compound  system  functional  length of the new Si-Si bond in the product [Å]
Si(110), with one H on each top Si atom  reaction Si-H* + SiH3(NiPr2) → Si-SiH3* + HNiPr2 (ligand exchange on a hydrogen-ended surface), 1.25 nm² cell  r2SCAN+rVV10  2.35